GaInPd4La2 (P-3m1, No. 164), (0001) surface plane, outermost layer Pd, subsurface In | r²SCAN | work function: 4.25 eV
Os2LaB2 (Fddd, No. 70), (1 1 1) surface plane, outermost layer La, subsurface B | r²SCAN | work function: 2.97 eV
Ho4NiGa12 (Im-3m), (111) surface, ending in Ni over 3 Ga | r²SCAN | work function: 4.34 eV
La4GeSe3 (I4/mmm, No. 139), (1 0 0) surface plane, outermost layer La4GeSe3, subsurface La4GeSe3 | r²SCAN+rVV10 | work function: 2.62 eV
SnAl2Ba3Si (Imm2, No. 44), (0 0 1) surface plane, outermost layer Ba, subsurface Si | r²SCAN | work function: 1.70 eV
MnYSe3 (Pnma, No. 62), (0 0 1) surface plane, outermost layer Se, subsurface Y | r²SCAN | work function: 5.47 eV
Heusler TmAu2In (Fm-3m), (100) surface, ending in 2 Au over TmIn | r²SCAN | work function: 4.57 eV
Sn2Zr5C3 (R-3m, No. 166), (0001) surface plane, outermost layer Sn, subsurface Zr and C | r²SCAN | work function: 5.15 eV
TiNb4In (Cmmm), (001) surface, ending in TiNb2 over Nb2In | r²SCAN | work function: 3.61 eV
CuLuSi (P63/mmc, No. 194), (10-12) surface plane, outermost layer CuSi, subsurface 2 Lu | r²SCAN | work function: 3.39 eV
Sc2Y2O (P4/mmm, No. 123), (0 0 1) surface plane, outermost layer Y2O, subsurface 2 Sc | r²SCAN | work function: 2.48 eV
Al4Sr10Si6O (Immm, No. 71), (0 1 1) surface plane, outermost layer SrO, subsurface Si | r²SCAN | work function: 2.46 eV
gupeiite (Fe3Si), (1 0 0) surface plane, outermost layer FeSi, subsurface 2 Fe | r²SCAN | work function: 3.93 eV
HgSnSe (Cmme), (111) surface, ending in half a plane of Hg over Sn | r²SCAN+rVV10 | work function: 4.04 eV
Al2Ca6O (C2/m, No. 12), (0 0 1) surface plane, outermost layer Ca, subsurface Al | r²SCAN | work function: 3.41 eV
Ce2NiB10 (Pbam), (010) surface, ending in 2 B over Ce | r²SCAN | work function: 3.41 eV
FeMn2Ge (F-43m, No. 216), (1 1 1) surface plane, outermost layer a half-occupied layer of Mn, subsurface Mn and Fe | r²SCAN | work function: 4.07 eV
AlAu2 (Pnma, No. 62), (0 0 1) surface plane, outermost layer Au, subsurface Au and Al | r²SCAN | work function: 4.89 eV
In3Au3Sr (Pmmn, No. 59), (0 0 1) surface plane, outermost layer Sr, subsurface In | r²SCAN | work function: 2.81 eV
Zn2CaSi2 (I4/mmm, No. 139), (1 0 1) surface plane, outermost layer a half-occupied layer of Ca, subsurface Zn | r²SCAN | work function: 2.86 eV
Ru2MgO6 (P42/mnm, No. 136), (1 0 1) surface plane, outermost layer O, subsurface RuO | r²SCAN | work function: 6.41 eV
Al10Ru2Ca (Cmcm, No. 63), (0 0 1) surface plane, outermost layer Al, subsurface Al and Ru2Al2 | r²SCAN | work function: 4.37 eV
GaBi2O5 (C2/c, No. 15), (0 0 1) surface plane, outermost layer Ga, subsurface O | r²SCAN | work function: 5.73 eV
HfRu2Si (Fm-3m, No. 225), (1 1 1) surface plane, outermost layer a half-occupied layer of Ru, subsurface Si | r²SCAN | work function: 4.66 eV